DFT results

An O atom (bonded to 2 Ga and 1 Zn; 3.73 Å from the defect) at interstitial H (charge -1; as a hydroxyl; nearest metals Ga at 2.5 Å, In at 2.8 Å, Zn at 3.1 Å, Ga at 3.2 Å and Zn at 5.4 Å) in low-density amorphous InGaZnO4 (5.24 g/cm³) was studied in HSE06 on r2SCAN geometries (remark: such values missed their lab check; a learned potential made the glass; it may ionize in a larger cell; metals trap two of the electrons, and in HSE06 such forms are almost never as stable as charge +1; includes a lasting rearrangement of the glass), where its electric quadrupole coupling constant C_Q of the O-17 nucleus equals 5.59 MHz.
An O atom (bonded to 4 In; 3.29 Å from the defect) at an O vacancy holding one H (charge -1; as H on metal; the missing O was bonded to 3 In and 1 Zn; nearest metals In at 1.7 Å, Zn at 2.1 Å, In at 2.5 Å, In at 2.6 Å and In at 3.4 Å) in amorphous mixed oxide of indium, gallium and zinc in the atomic proportions 5:1:3 was studied in r²SCAN (remark: such values missed their lab check; a learned potential made the glass; it may ionize in a larger cell; metals trap two of the electrons, and in HSE06 such forms are almost never as stable as charge +1), where its electric quadrupole coupling constant C_Q of the O-17 nucleus equals 0.88 MHz and its quadrupolar asymmetry parameter ηQ equals 0.79.
Within r²SCAN, an O atom (bonded to 3 In at 2.05 to 2.14 Å) in amorphous In-Ga-Zn oxide (In:Ga:Zn = 4:1:1) (defect-free, quenched sample 4) (remark: such values missed their lab check; a learned potential made the glass) is found to have an electric quadrupole coupling constant C_Q of the O-17 nucleus of 2.15 MHz and a quadrupolar asymmetry parameter ηQ of 0.68.
An O atom (bonded to 4 Zn; 3.80 Å from the defect) at an O vacancy holding one H (charge -1; as H on metal; the missing O was bonded to 1 In and 3 Zn; nearest metals Zn at 1.9 Å, Zn at 2.0 Å, Zn at 2.1 Å, In at 2.1 Å and Zn at 3.0 Å) in amorphous indium-zinc oxide (1:3 In:Zn) was studied in r²SCAN (remark: such values missed their lab check; a learned potential made the glass; it may ionize in a larger cell; metals trap two of the electrons, and in HSE06 such forms are almost never as stable as charge +1; the sign means little, as η is near 1), where its electric quadrupole coupling constant C_Q of the O-17 nucleus equals -2.39 MHz and its quadrupolar asymmetry parameter ηQ equals 0.93.
Within HSE06 on r2SCAN geometries, an O atom (bonded to 1 In, 1 Ga and 2 Zn; 2.81 Å from the defect) at an O vacancy holding one H (charge -1; as H on metal; the missing O was bonded to 1 In, 1 Ga and 1 Zn; nearest metals Ga at 1.8 Å, Zn at 2.0 Å, In at 2.5 Å, Zn at 3.0 Å and Zn at 3.3 Å) in amorphous mixed oxide of indium, gallium and zinc in the atomic proportions 2:1:2 (remark: such values missed their lab check; a learned potential made the glass; it may ionize in a larger cell; metals trap two of the electrons, and in HSE06 such forms are almost never as stable as charge +1; includes a lasting rearrangement of the glass) is found to have an electric quadrupole coupling constant C_Q of the O-17 nucleus of -1.78 MHz.
Within LAK on r2SCAN geometries, an O atom (bonded to 2 Ga and 1 Zn at 1.83 to 2.00 Å) (the higher in coupling of 2 such) in amorphous gallium-zinc oxide (1:1 Ga:Zn) (defect-free, quenched sample 1) (remark: such values missed their lab check; a learned potential made the glass) is found to have an electric quadrupole coupling constant C_Q of the O-17 nucleus of 5.47 MHz.
Within LAK on r2SCAN geometries, an O atom (bonded to 3 In and 1 Zn; to 2 In and 2 Zn without the defect; 2.56 Å from the defect) at interstitial H (charge -1; as a hydroxyl; nearest metals Zn at 2.4 Å, Zn at 2.5 Å, In at 2.6 Å, In at 2.6 Å and In at 2.8 Å) in amorphous indium-zinc oxide (1:2 In:Zn) (remark: such values missed their lab check; a learned potential made the glass; it may ionize in a larger cell; metals trap two of the electrons, and in HSE06 such forms are almost never as stable as charge +1; includes a lasting rearrangement of the glass) is found to have an electric quadrupole coupling constant C_Q of the O-17 nucleus of 1.70 MHz.
An O atom (bonded to 4 In; 3.37 Å from the defect) at interstitial H (charge +1; as a hydroxyl; nearest metals In at 2.6 Å, In at 2.7 Å, In at 2.8 Å, In at 2.9 Å and In at 3.0 Å) in amorphous indium-gallium oxide (3:1 In:Ga) was studied in HSE06 on r2SCAN geometries (remark: such values missed their lab check; a learned potential made the glass; includes a lasting rearrangement of the glass), where its electric quadrupole coupling constant C_Q of the O-17 nucleus equals -1.96 MHz.
An O atom (bonded to 1 In, 1 Ga and 1 Zn at 1.84 to 2.09 Å) in amorphous mixed oxide of indium, gallium and zinc in the atomic proportions 4:2:3 (defect-free, quenched sample 2) was studied in r2SCAN with semicore states (remark: such values missed their lab check; a learned potential made the glass), where its electric quadrupole coupling constant C_Q of the O-17 nucleus equals 5.40 MHz.
An O atom (bonded to 2 Ga and 1 Zn at 1.82 to 2.01 Å) in amorphous In-Ga-Zn oxide (In:Ga:Zn = 1:2:1) (defect-free, quenched sample 1) was studied in r²SCAN (remark: such values missed their lab check; a learned potential made the glass), where its electric quadrupole coupling constant C_Q of the O-17 nucleus equals 4.89 MHz and its quadrupolar asymmetry parameter ηQ equals 0.46.
An O atom (bonded to 3 In at 2.07 to 2.11 Å) in amorphous mixed oxide of indium, gallium and zinc in the atomic proportions 2:1:1 (defect-free, quenched sample 3) was studied in r²SCAN (remark: such values missed their lab check; a learned potential made the glass), where its electric quadrupole coupling constant C_Q of the O-17 nucleus equals 3.80 MHz and its quadrupolar asymmetry parameter ηQ equals 0.69.
An O atom (bonded to 2 Ga and 1 Zn at 1.84 to 2.11 Å) in amorphous gallium-zinc oxide (5:1 Ga:Zn) (defect-free, quenched sample 2) was studied in HSE06 on r2SCAN geometries (remark: such values missed their lab check; a learned potential made the glass), where its electric quadrupole coupling constant C_Q of the O-17 nucleus equals 5.21 MHz.